Calculated properties

Crystal	Space group	Functional	Formation energy from the elements [eV/atom]	expt.
InTi₂	I4/mmm	DFT-r2SCAN	-0.21	-
NbRhSn	F-43m	DFT-r2SCAN	-0.58	-
IrTa₂HfGe	P4/nmm	DFT-PBE	-0.52	-
Mn₃Na₂CsAs₃	P4/nmm	DFT-r2SCAN	-0.67	-
CoBeNa₂O₄	Pc	DFT-r2SCAN	-1.79	-
Be₃Co	Pm-3m	DFT-r2SCAN	-0.17	-
CrN	R-3m	DFT-PBE	-0.46	CrN (Fm-3m): formation enthalpy = -123.1 kJ/mol (298 K)
Ta₂ZrB₂C	Cmmm	DFT-r2SCAN	-0.86	-
IrNiMg₂O₆	P-1	r²SCAN+U	-1.77	-
Bi₄La₂O₆Te₃	C2/m	r²SCAN+D4	-1.78	-
strontium thorate	Pnma	DFT-r2SCAN	-3.63	-
double perovskite TaPrBa₂O₆	C2/m	DFT-HSE06	-3.16	-
Ti₃Te	I-4	DFT-r2SCAN	-0.42	-
Ti₂HfO₂	Cmmm	DFT-r2SCAN	-2.27	-
CrAlNaF₆	P4₂nm	r²SCAN+U	-3.28	-
TaLa₂CaSb₅	Cmcm	DFT-r2SCAN	-0.93	-
CoTi₃B₂	Amm2	DFT-r2SCAN	-0.69	-
PtCOCl₂	P-1	r²SCAN+D4	-0.71	-
PtLaSi₂	Cmcm	DFT-r2SCAN	-1.10	-
Be₄SiB₄	Cc	DFT-PBE	0.02	-
GaOs₆B₃	P-6m2	DFT-r2SCAN	-0.14	-
lithium ozonide	Cmc2₁	DFT-r2SCAN	-0.66	-
Cs₃SbBr₆	Fm-3m	r²SCAN+rVV10	-1.46	-
Hf₂CdSrS₆	P-31m	r²SCAN+rVV10	-1.71	-
Ir2NbSb	Fm-3m	r²SCAN+rVV10	0.11	-
Mn₂ReTi₅	I4/mmm	DFT-r2SCAN	-0.16	-
Ni₁₆Ti₇Si₆	Fm-3m	r²SCAN+rVV10	-0.67	-
AuCuNa₂O₄	P2/c	r²SCAN+rVV10	-1.04	-
ordered LuSn₁.₅Ge₀.₅	Pmma	DFT-r2SCAN	-0.52	-
BiOF	Pnma	DFT-HSE06	-1.75	-
Be₄CoSc	Cmmm	DFT-r2SCAN	-0.21	-
CuLiO₂	C2/m	HSE06+D3	-1.09	-